Q: What does LAK on r²SCAN geometries give for an O atom (neighbours Zn at 1.97 Å (which has 4 O), In at 2.07 Å (5 O), In at 2.21 Å (6 O); 2.57 Å from the defect) at interstitial H (charge 0; as H on metal; nearest metals Zn at 1.7 Å, Zn at 1.8 Å, In at 3.0 Å, Zn at 3.1 Å and Ga at 3.5 Å) in low-density a-InGaZnO$_{4}$ model with ρ = 5.24 g·cm⁻³ (remark: a learned potential made the glass; the structure isn't a minimum in HSE06; this form is never the stable one in HSE06)?
A: The ¹⁷O Fermi contact term is -24.4 MHz, the principal value of A(¹⁷O) with the smallest magnitude is -13.2 MHz, the ¹⁷O hyperfine coupling A$_{yy}$ (intermediate-magnitude principal value) is -13.5 MHz and the ¹⁷O hyperfine coupling A$_{zz}$ (largest-magnitude principal value) is -46.4 MHz.